Formula  System  Functional  Remark  (+/-) charge transition level below the CBM [eV]
F occupying the oxygen site in a-InGaZnO4  O site coordinated by one Ga (1.90 Å), one Zn (2.13 Å) and two In (2.18, 2.25 Å) in the pristine host  r2SCAN  a learned potential made the glass; not checked against measurements; one site in one model; in a larger cell the conduction band may take its electrons  -0.74